DFT results

β-Si3N4(0001) with 6.0 NH2 and 6.0 NH per nm², band of the symmetric N-H stretch of weakly hydrogen-bonded NH2 bonded to Si (4 modes per cell) at the reacting site before the step N-H* + HfCl4 → N-HfCl3* + HCl, 1.5 nm² cell
functional: r2SCAN+rVV10
remark: not checked against measurements
infrared intensity (per cell, field normal to the surface): 0.0 km/mol

clean Ir(111), band of the rock of CH3 bonded to C (mixed with the twist of CH2 bonded to C and Ir; twist of CH2 bonded to C and Zn; the highest in wavenumber of 3 such; 2 modes per cell) at the reacting site after the step ZnEt2 → ZnEt* + Et*, supercell cross-section 1.0 nm²
functional: PBEsol
remark: not checked against measurements; the product may have lower forms
infrared intensity (per cell, field normal to the surface): 0.0 km/mol

SiO2(101) (α-cristobalite, 4.9 single silanols/nm²), band of the rock of CH3 bonded to Si (the highest in wavenumber of 3 such; 3 modes per cell) at the reacting site before the step O-SiMe3* + GaMe3 → O-GaMe2* + SiMe4 (earlier: SiMe3(NMe2) binds at O-H and loses NMe2 as HNMe2), supercell cross-section 1.6 nm²
functional: PBEsol
remark: not checked against measurements; rough, from few k-points
infrared intensity (per cell, summed over both in-plane directions): 370 km/mol

clean Rh(111), band of the rock of CH3 bonded to N (the 2nd highest in wavenumber of 3 such; one mode per cell) at the reacting site before the step NMe2* + H* → HNMe2 (earlier: HNMe2 dissociates at a bond to H), supercell cross-section 1.0 nm²
functional: r2SCAN+rVV10
remark: not checked against measurements
infrared intensity (per cell, field normal to the surface): 0.0 km/mol

clean Mo(110), band of the antisymmetric Mo-N stretch of N bonded to two C and two Mo (mixed with the skeletal bend at N bonded to two C and two Mo; one mode per cell) at the reacting site before the step NMe2* → NMe* + CH3* (earlier: NMe2 is adsorbed alone), supercell cross-section 1.1 nm²
functional: r2SCAN+rVV10
remark: not checked against measurements
infrared intensity (per cell, field normal to the surface): 0.0 km/mol

otherwise H-covered Si(001)-2×1, band of the Si-O stretch of OH bonded to Si (mixed with the bend of OH bonded to Si; motion of the slab's own bonds; the lower in wavenumber of 2 such; one mode per cell) at the reacting site after the step H2O(g) → OH* + H* (at the two atoms of one dimer (bare Si and bare Ge)), 2.4 nm² cell
functional: PBEsol
remark: not checked against measurements; the product may have lower forms; rough, from few k-points
infrared intensity (per cell, summed over both in-plane directions): 1.1 km/mol

aminated monoclinic HfO2(001), with 3.8 bridging NH2 and 3.8 bridging OH per nm², band of the scissor of NH2 bonded to two Hf (3 modes per cell) at the reacting site before the step N-H* + HfCl4 → N-HfCl3* + HCl, 1.1 nm² cell
functional: PBEsol
remark: not checked against measurements
infrared intensity (per cell, field normal to the surface): 67 km/mol

bare GaN(10-10), band of the torsion of CH3 bonded to N (mixed with the skeletal bend at Ga bonded to four N; motion of the slab's own bonds; one mode per cell) at the reacting site after the step SiMe3(NMe2) → SiMe3* + NMe2*, supercell cross-section 1.0 nm²
functional: rev-vdW-DF2
remark: not checked against measurements; the product may have lower forms; less sure, as it couples to atoms that were held
infrared intensity (per cell, field normal to the surface): 0.5 km/mol

clean Ru(0001), band of the C-C stretch of CH bonded to two C and Ru (mixed with the skeletal bend at Ru bonded to two C and 9 Ru; bend of CH bonded to two C and Ru; the 3rd highest in wavenumber of 4 such; one mode per cell) at the reacting site after the step C5H5* → C5H4* + H* (earlier: Cp is adsorbed alone), supercell cross-section 1.0 nm²
functional: PBEsol
remark: not checked against measurements; the product may have lower forms
infrared intensity (per cell, field normal to the surface): 0.8 km/mol

surface-hydroxylated α-Al2O3(0001) with bridge-bonded OH at an areal density of 15.3 nm⁻², band of the bend of OH bonded to two Al (mixed with the bend of OH bonded to two Al and Hf; the 3rd highest in wavenumber of 3 such; one mode per cell) at the reacting site before the step O-H* + (O)2HfCl2* → (O)3HfCl* + HCl (earlier: HfCl4 binds at O-H and loses Cl as HCl, then the grafted group loses Cl as HCl to another O-H), supercell cross-section 1.4 nm²
functional: PBEsol
remark: not checked against measurements; rough, from few k-points
infrared intensity (per cell, summed over both in-plane directions): 360 km/mol

amorphous InGaZnO4 with a surface OH density of 6.9 nm⁻², band of the Ga-O stretch of OH bonded to Ga (the higher in wavenumber of 2 such; one mode per cell) at the reacting site before the step O-H* + TiCl4 → O-TiCl3* + HCl, supercell cross-section 1.2 nm²
functional: r2SCAN+rVV10
remark: not checked against measurements; one small patch, and a learned potential made the glass
infrared intensity (per cell, field normal to the surface): 23 km/mol

bare β-Ga2O3(010), band of the antisymmetric Ga-N stretch of N bonded to two C and two Ga (mixed with the skeletal bend at N bonded to two C and two Ga; skeletal bend at Ga bonded to N and three O; one mode per cell) at the reacting site after the step SiMe3(NMe2) → SiMe3* + NMe2*, 1.4 nm² cell
functional: r2SCAN+rVV10
remark: not checked against measurements; the product may have lower forms
infrared intensity (per cell, field normal to the surface): 3.4 km/mol

clean (100) face of germanium with p(2×2)-ordered buckled dimers, band of the N-C stretch of CH3 bonded to N (mixed with the N-C stretch of CH2 bonded to C and N; rock of CH3 bonded to C; the highest in wavenumber of 3 such; one mode per cell) at the reacting site after the step Hf(NEtMe)4 → Hf(NEtMe)3* + NEtMe*, supercell cross-section 1.3 nm²
functional: rev-vdW-DF2
remark: not checked against measurements; the product may have lower forms
infrared intensity (per cell, field normal to the surface): 0.2 km/mol

TiN(111) with a full layer of O on the sites of the next N layer and H on one O in three, band of the symmetric C-H stretch of CH3 bonded to Si (3 modes per cell) at the reacting site after the step O-H* + SiMe3(NMe2) → O-SiMe3* + HNMe2, supercell cross-section 0.9 nm²
functional: r2SCAN+rVV10
remark: not checked against measurements; an idealized termination; the product may have lower forms
infrared intensity (per cell, field normal to the surface): 27 km/mol